Computed values

Q: What does PBEsol on HSE06 geometries give for a Pt-for-Al substitution in wurtzite AlN (P6₃mc) (charge +2, spin 1/2, about Cs symmetry, nucleus: Al with 4 N at 1.87 to 1.96 Å, 3.25 Å from the atom with the most spin, mean of 2 alike)?
A: The e²qQ/h of ²⁷Al is 5.34 MHz and the ∫(ρ↑ − ρ↓) dV over the atom's Voronoi cell is 0.003 electrons.